According to r2SCAN+D3(BJ)-ATM, Fr2ScInI6 [Fm-3m] (at the lattice parameters of Fr2YInI6) has an average high-frequency dielectric constant of 4.174, an isotropically averaged refractive index n(λ → ∞) of 2.043 and an extraordinary minus ordinary refractive index of 0.000.